With DFT-r2SCAN, we obtain for a CaGa2Se4(001) slab (space group Fddd) a surface energy γ of 0.40 J/m2.